When an O vacancy with added F near the interface of amorphous Al2O3 on amorphous SiO2 (1.2 Å into the amorphous Al2O3 from interface 1) is calculated with r2SCAN (remark: one site in one model; a nearby site is lower; a lower state of another sort isn't counted; includes a wider rearrangement of the stack; a lower structure may be missing; not checked against measurements), the binding energy of F relative to a free F atom (positive if bound), Fermi level at the VBM of amorphous Al2O3 is 4.32 eV and the fluorine binding energy (positive when bound, relative to the free atom) for a midgap Fermi level in amorphous Al2O3 is 6.51 eV.
We ran r2SCAN on oxygen vacancy with incorporated fluorine near the interface between amorphous HfO2 and the amorphous InGaZnO4 beneath it (1.0 Å into the a-InGaZnO4 from interface 1) (remark: one site in one model; not checked against measurements) and found that its energy released on binding a free F atom, with the defect in charge state 0 both before and after is 4.50 eV.
When an As dangling bond (backed by one As, one Ga and one In) with added F near the interface of Al2O3 on As-terminated In0.5Ga0.5As(001) (bottom As-terminated (001) In0.5Ga0.5As/Al2O3 interface #2, site 1.3 Å into In0.5Ga0.5As) is calculated with HISS (remark: one site in one model; the defect moves or rebonds away from this site; the site was built around H, so may be tight; a lower structure may be missing; the passivant doesn't stay bonded at the defect; not checked against measurements), the F BE w.r.t. isolated atom (Fermi level at In0.5Ga0.5As VB maximum, positive = bound) is 4.08 eV.
When an O vacancy with added F near the interface of Al2O3 on GaN(0001) (Al2O3/GaN interface #1 (Ga-polar, (0001)), 0.8 Å on the amorphous Al2O3 side) is calculated with HISS (remark: one site in one model; a lower structure may be missing; not checked against measurements), the F BE w.r.t. isolated atom (Fermi level at GaN VB maximum, positive = bound) is 4.08 eV and the F binding energy relative to the gas-phase atom (positive when bound, EF midway between the VBM and CBM of GaN) is 6.11 eV.
We ran r2SCAN on a Ge dangling bond (backed by two Si and one Ge) with added F near the interface of SiO2 on relaxed Si0.25Ge0.75(001) (Si0.25Ge0.75 side of interface 1, d = 1.4 Å) (remark: one site in one model; the site was built around H, so may be tight; a lower structure may be missing; not checked against measurements) and found that its energy released on binding a free F atom, with the defect in charge state 0 both before and after is 4.75 eV, its F BE w.r.t. isolated atom (Fermi level at Si0.25Ge0.75 VB maximum, positive = bound) is 4.75 eV, its F binding energy relative to the gas-phase atom (positive when bound, EF midway between the VBM and CBM of Si0.25Ge0.75) is 4.75 eV and its F binding energy relative to the gas-phase atom (positive when bound, electron chemical potential at the Si0.25Ge0.75 CBM) is 4.56 eV.
When oxygen vacancy with incorporated fluorine near the interface between amorphous HfO2 and the amorphous InGa3Zn2O8 beneath it (2.5 Å into the a-InGa3Zn2O8 from interface 1) is calculated with HISS (remark: one site in one model; not checked against measurements), the energy released on binding a free F atom, with the defect in charge state +1 both before and after is 5.78 eV and the energy gain on capture of a free F atom (positive if bound), Fermi level at the a-InGa3Zn2O8 conduction band minimum is 4.86 eV.
When a Si dangling bond (backed by two O and one Ge) with added F near the interface of SiO2 on Ge(001) (1.1 Å into the a-SiO2 from interface 2) is calculated with HISS (remark: one site in one model; a nearby site is lower; a lower state of another sort isn't counted; the site was built around H, so may be tight; a lower structure may be missing; not checked against measurements), the energy released on binding a free F atom, with the defect in charge state 0 both before and after is 6.60 eV.
When an O vacancy with added F near the interface of SiO2 on the polar faces of 4H-SiC (0.9 Å into a-SiO2 from interface 1, SiO2/4H-SiC(0001) (Si face)) is calculated with HISS (remark: one site in one model; not checked against measurements), the energy released on binding a free F atom, with the defect in charge state +1 both before and after is 7.23 eV, the energy released on binding a free F atom, with the defect in charge state 0 both before and after is 4.10 eV, the binding energy relative to an isolated F atom (positive if bound) with the Fermi level at the 4H-SiC valence band maximum is 5.94 eV and the binding energy with respect to free atomic fluorine for a mid-gap Fermi level in 4H-SiC (positive means favourable) is 5.45 eV.
We ran HSE06+D3(BJ) on an O vacancy with added F near the interface of amorphous HfO2 on monolayer WSe2 (2.0 Å into the a-HfO2 from interface 1) (remark: one site in one model; includes a wider rearrangement of the stack; not checked against measurements) and found that its energy released on binding a free F atom, with the defect in charge state +1 both before and after is 7.60 eV.
When an O vacancy with added F near the interface of amorphous Al2O3 on amorphous InGaZnO4 (5.1 Å into the amorphous Al2O3 from interface 2) is calculated with HISS (remark: one site in one model; not checked against measurements), the energy released on binding a free F atom, with the defect in charge state +1 both before and after is 6.88 eV.
When an O vacancy with added F near the interface of Al2O3 on Al0.25Ga0.75N(0001) (0.8 Å into the amorphous Al2O3 from interface 1, the Ga face, (0001), of Al0.25Ga0.75N against Al2O3) is calculated with HISS (remark: one site in one model; not checked against measurements), the energy released on binding a free F atom, with the defect in charge state +1 both before and after is 6.67 eV and the F binding energy relative to the gas-phase atom (positive when bound, electron chemical potential at the Al0.25Ga0.75N CBM) is 4.92 eV.
When a threefold-coordinated Ge defect (bonded to three Ge) to which F is added, near the interface of HfO2 on (001)-oriented Ge (0.6 Å deep in Ge, interface 2, bottom Ge(001)/HfO2 interface) is calculated with HSE06 (remark: one site in one model; the site was built around H, so may be tight; a lower structure may be missing; the passivant also bonds to other atoms; not checked against measurements), the energy released on binding a free F atom, with the defect in charge state 0 both before and after is 4.84 eV, the binding energy relative to an isolated F atom with the Fermi level at the Ge valence band maximum (positive = bound) is 4.80 eV, the BE relative to gas-phase atomic F (EF = (EC + EV)/2 of Ge, positive = favorable binding) is 4.47 eV and the binding energy relative to an isolated F atom with the Fermi level at the Ge conduction band minimum (positive = bound) is 4.14 eV.
We ran r2SCAN on a Si dangling bond (backed by one Ge, one O and one Si) with added F near the interface of HfO2/SiO2 on Si0.75Ge0.25(001) strained to Si (0.6 Å into the Si0.75Ge0.25 from interface 1, the upper (001) face of Si0.75Ge0.25 against SiO2) (remark: one site in one model; the site was built around H, so may be tight; a lower structure may be missing; not checked against measurements) and found that its energy released on binding a free F atom, with the defect in charge state 0 both before and after is 6.13 eV, its F BE w.r.t. isolated atom (Fermi level at Si0.75Ge0.25 VB maximum, positive = bound) is 6.13 eV, its F binding energy relative to the gas-phase atom (positive when bound, EF midway between the VBM and CBM of Si0.75Ge0.25) is 6.13 eV and its F binding energy relative to the gas-phase atom (positive when bound, electron chemical potential at the Si0.75Ge0.25 CBM) is 6.13 eV.
When an O vacancy with added F near the interface of amorphous Al2O3 on amorphous InGaZn4O7 (0.4 Å into the amorphous Al2O3 from interface 2) is calculated with r2SCAN (remark: one site in one model; not checked against measurements), the energy released on binding a free F atom, with the defect in charge state +1 both before and after is 6.74 eV.
We ran r2SCAN on a Si dangling bond (backed by three Si, a model of the Pb1 centre) with added F near the interface of nitrided-SiO2/Si(001) (0.6 Å on the silicon side of interface no. 2) (remark: one site in one model; the site was built around H, so may be tight; a lower structure may be missing; not checked against measurements) and found that its energy released on binding a free F atom, with the defect in charge state 0 both before and after is 5.82 eV, its binding energy relative to an isolated F atom with the Fermi level at the Si valence band maximum (positive = bound) is 5.82 eV, its BE relative to gas-phase atomic F (EF = (EC + EV)/2 of Si, positive = favorable binding) is 5.82 eV and its binding energy relative to an isolated F atom with the Fermi level at the Si conduction band minimum (positive = bound) is 5.68 eV.
When oxygen vacancy with incorporated fluorine near the interface between amorphous HfO2 and the amorphous InGaZn4O7 beneath it (0.1 Å into the a-InGaZn4O7 from interface 2) is calculated with HISS (remark: one site in one model; a lower structure may be missing; not checked against measurements), the binding energy of F relative to a free F atom (positive if bound), Fermi level at the VBM of amorphous InGaZn4O7 is 2.31 eV, the fluorine binding energy (positive when bound, relative to the free atom) for a midgap Fermi level in amorphous InGaZn4O7 is 4.01 eV and the energy gain on capture of a free F atom (positive if bound), Fermi level at the a-InGaZn4O7 conduction band minimum is 5.71 eV.
We ran r2SCAN on oxygen vacancy with incorporated fluorine near the interface between amorphous HfO2 and the amorphous In3GaZn2O8 beneath it (1.2 Å into the a-In3GaZn2O8 from interface 1) (remark: one site in one model; the defect moves or rebonds away from this site; a lower structure may be missing; not checked against measurements) and found that its binding energy of F relative to a free F atom (positive if bound), Fermi level at the VBM of amorphous In3GaZn2O8 is 3.63 eV, its fluorine binding energy (positive when bound, relative to the free atom) for a midgap Fermi level in amorphous In3GaZn2O8 is 4.22 eV and its energy gain on capture of a free F atom (positive if bound), Fermi level at the a-In3GaZn2O8 conduction band minimum is 4.81 eV.
When V_O–F complex near the a-SiO2/a-InGaZnO4 interface, model 2 (5.7 Å into the a-SiO2 from interface 2) is calculated with r2SCAN (remark: one site in one model; not checked against measurements), the energy released on binding a free F atom, with the defect in charge state +1 both before and after is 7.01 eV, the energy released on binding a free F atom, with the defect in charge state 0 both before and after is 5.78 eV, the binding energy of F relative to a free F atom (positive if bound), Fermi level at the VBM of amorphous InGaZnO4 is 5.20 eV, the fluorine binding energy (positive when bound, relative to the free atom) for a midgap Fermi level in amorphous InGaZnO4 is 5.96 eV and the energy gain on capture of a free F atom (positive if bound), Fermi level at the a-InGaZnO4 conduction band minimum is 6.71 eV.
When an O vacancy with added F near the interface of SiO2 on the polar faces of GaN (0.7 Å into the amorphous SiO2 from interface 1, the Ga face, (0001), of GaN against SiO2) is calculated with HISS (remark: one site in one model; not checked against measurements), the energy released on binding a free F atom, with the defect in charge state +1 both before and after is 6.86 eV, the energy released on binding a free F atom, with the defect in charge state 0 both before and after is 5.42 eV, the energy released on binding a free F atom, with the defect in charge state -1 both before and after is 5.17 eV, the F BE w.r.t. isolated atom (Fermi level at GaN VB maximum, positive = bound) is 4.35 eV, the F binding energy relative to the gas-phase atom (positive when bound, EF midway between the VBM and CBM of GaN) is 6.38 eV and the F binding energy relative to the gas-phase atom (positive when bound, electron chemical potential at the GaN CBM) is 5.23 eV.
We ran r2SCAN on an O vacancy with added F near the interface of amorphous Al2O3 on β-Ga2O3(-201) (1.1 Å into the amorphous Al2O3 from interface 1) (remark: one site in one model; not checked against measurements) and found that its energy released on binding a free F atom, with the defect in charge state +1 both before and after is 7.45 eV and its binding energy (positive if bound) relative to a free F atom (Fermi level at the CBM of β-Ga2O3) is 6.95 eV.
When a near-interface N dangling-bond defect (N bonded to two Si) with additional F in Si4O5N2/Si(001) (3.7 Å into the a-Si4O5N2 from interface 2) is calculated with r2SCAN (remark: one site in one model; the site was built around H, so may be tight; a lower structure may be missing; not checked against measurements), the binding energy relative to an isolated F atom with the Fermi level at the Si valence band maximum (positive = bound) is 2.58 eV, the BE relative to gas-phase atomic F (EF = (EC + EV)/2 of Si, positive = favorable binding) is 2.21 eV and the binding energy relative to an isolated F atom with the Fermi level at the Si conduction band minimum (positive = bound) is 1.83 eV.
We ran HSE06 on a Si dangling bond (backed by two Si and one Ge) with added F near the interface of SiO2 on Si0.75Ge0.25(110) strained to Si (Si0.75Ge0.25 side of interface 2, d = 0.9 Å) (remark: one site in one model; the site was built around H, so may be tight; a lower structure may be missing; not checked against measurements) and found that its energy released on binding a free F atom, with the defect in charge state 0 both before and after is 5.30 eV, its F BE w.r.t. isolated atom (Fermi level at Si0.75Ge0.25 VB maximum, positive = bound) is 5.30 eV, its F binding energy relative to the gas-phase atom (positive when bound, EF midway between the VBM and CBM of Si0.75Ge0.25) is 5.30 eV and its F binding energy relative to the gas-phase atom (positive when bound, electron chemical potential at the Si0.75Ge0.25 CBM) is 5.30 eV.
When a Ga dangling bond (backed by three N) with added F near the interface of SiO2 on the polar faces of Al0.25Ga0.75N (0.6 Å into the Al0.25Ga0.75N from interface 1, the metal face, (0001), of Al0.25Ga0.75N against SiO2) is calculated with HISS (remark: one site in one model; the site was built around H, so may be tight; a lower structure may be missing; the passivant also bonds to other atoms; not checked against measurements), the energy released on binding a free F atom, with the defect in charge state 0 both before and after is 5.49 eV, the F BE w.r.t. isolated atom (Fermi level at Al0.25Ga0.75N VB maximum, positive = bound) is 1.91 eV, the F binding energy relative to the gas-phase atom (positive when bound, EF midway between the VBM and CBM of Al0.25Ga0.75N) is 4.21 eV and the F binding energy relative to the gas-phase atom (positive when bound, electron chemical potential at the Al0.25Ga0.75N CBM) is 5.14 eV.
We ran HISS on the oxygen vacancy after F addition in the near-interface region of Al2O3 (amorphous) on In2O3(001) (bixbyite) (5.2 Å into the a-Al2O3 from interface 1) (remark: one site in one model; a nearby site is lower; a lower state of another sort isn't counted; a lower structure may be missing; includes a wider rearrangement of the stack; not checked against measurements) and found that its energy needed to detach the bound F as a free atom when EF lies at the bixbyite In2O3 valence band maximum (VBM) is 4.70 eV and its F removal energy referenced to the free atom at EF = (Ec + Ev)/2 of bixbyite In2O3 (positive if bound) is 6.47 eV.
We ran r2SCAN on a threefold-coordinated Ge defect (bonded to three Ge) to which F is added, near the interface of Al2O3 on (001)-oriented Ge (0.5 Å deep in Ge, interface 2, bottom Ge(001)/Al2O3 interface) (remark: one site in one model; the site was built around H, so may be tight; a lower structure may be missing; the defect moves or rebonds away from this site; not checked against measurements) and found that its energy released on binding a free F atom, with the defect in charge state 0 both before and after is 4.61 eV, its binding energy relative to an isolated F atom with the Fermi level at the Ge valence band maximum (positive = bound) is 4.49 eV, its BE relative to gas-phase atomic F (EF = (EC + EV)/2 of Ge, positive = favorable binding) is 4.35 eV and its binding energy relative to an isolated F atom with the Fermi level at the Ge conduction band minimum (positive = bound) is 4.22 eV.
When oxygen vacancy with incorporated fluorine near the interface between amorphous HfO2 and the amorphous SiO2 beneath it (1.2 Å into the a-HfO2 from interface 1) is calculated with HISS (remark: one site in one model; a nearby site is lower; a lower state of another sort isn't counted; a lower structure may be missing; includes a wider rearrangement of the stack; not checked against measurements), the binding energy of F relative to a free F atom (positive if bound), Fermi level at the VBM of amorphous HfO2 is 2.56 eV and the fluorine binding energy (positive when bound, relative to the free atom) for a midgap Fermi level in amorphous HfO2 is 5.74 eV.
When an O vacancy with added F near the interface of amorphous Al2O3 on amorphous In3GaZn2O8 (0.4 Å into the amorphous Al2O3 from interface 1) is calculated with HSE06 (remark: one site in one model; not checked against measurements), the energy released on binding a free F atom, with the defect in charge state +1 both before and after is 7.38 eV.
We ran HISS on oxygen vacancy with incorporated fluorine near the interface between amorphous HfO2 and the amorphous In2O3 beneath it (0.6 Å into the a-In2O3 from interface 1) (remark: one site in one model; a lower structure may be missing; not checked against measurements) and found that its binding energy of F relative to a free F atom (positive if bound), Fermi level at the VBM of amorphous In2O3 is 2.21 eV and its fluorine binding energy (positive when bound, relative to the free atom) for a midgap Fermi level in amorphous In2O3 is 3.69 eV.
When a Si dangling-bond site (backing atoms Si, Si, O) with incorporated fluorine in the vicinity of the interface of HfO2 with (001)-oriented Si (0.6 Å deep in Si, interface 2, bottom Si(001)/HfO2 interface) is calculated with r2SCAN (remark: one site in one model; the site was built around H, so may be tight; a lower structure may be missing; not checked against measurements), the energy released on binding a free F atom, with the defect in charge state 0 both before and after is 6.32 eV, the binding energy relative to an isolated F atom with the Fermi level at the Si valence band maximum (positive = bound) is 6.32 eV, the BE relative to gas-phase atomic F (EF = (EC + EV)/2 of Si, positive = favorable binding) is 6.32 eV and the binding energy relative to an isolated F atom with the Fermi level at the Si conduction band minimum (positive = bound) is 6.31 eV.
We ran HISS on an In dangling bond (backed by two As and one O) with added F near the interface of HfO2 on In-terminated InAs(001) (0.2 Å beneath interface 1 in InAs, upper cation-terminated (001) InAs–HfO2 interface) (remark: one site in one model; the site was built around H, so may be tight; a lower structure may be missing; the passivant also bonds to other atoms; not checked against measurements) and found that its energy released on binding a free F atom, with the defect in charge state 0 both before and after is 5.09 eV, its F BE w.r.t. isolated atom (Fermi level at InAs VB maximum, positive = bound) is 3.89 eV, its F binding energy relative to the gas-phase atom (positive when bound, EF midway between the VBM and CBM of InAs) is 4.17 eV and its F binding energy relative to the gas-phase atom (positive when bound, electron chemical potential at the InAs CBM) is 4.44 eV.